GGA-PBEsol predicts that Nb2CoCuSn2 (P3m1) (+1.5% uniaxial strain along [1-100]) has a volume of 16 Å³ per atom.

PBE+D3(BJ) gives ReSe6Te2W3 (Pmm2) a density of states within about 0.4 eV of the Fermi level of 0.230 states/eV per atom.